r2SCAN+rVV10 run on CaEu2I6 (P-31m) finished: magnetisation = 0.42 T
r2SCAN meta-GGA run on CaCoNi2Ga4 (R-3m) finished: nearest neighbours (Ni–Ga) = 2.44 Å, nearest neighbours (Co–Ga) = 2.46 Å, nearest neighbours (Ca–Ga) = 3.06 Å